Computed values

Formula  Symmetry  Case  Theory  Computed energy band gap [eV]  lab value
MgAl2SnO6  R3  -  LAK  4.57  -
La2Au4Zn2AlGa  C222  -  PBEsol+D3  0.00  -
perovskite SrSnO3  Pnma  sheared by +3.6% between the [001] and [010] axes  RS-DDH  4.35  unstrained SrSnO3 (Pnma): band gap = 4.0 eV (approximate value)
HfSn5N8  R-3m  -  DFT (r2SCAN)  1.16  -
Sc2Ni4SiGeC2  Amm2  -  r²SCAN+rVV10  0.00  -
Ga6As5Sb  P3m1  keeping the Al6As5Sb lattice  hybrid DFT (HSE06)  0.44  -
AuNiSn  P-62m  +0.8% biaxial strain in the (11-20) plane  hybrid DFT (HSE06)  0.00  -
MgHg2Zn3Te6  P3m1  -2.4% isotropic strain within the (10-10) plane  HSEsol  1.03  -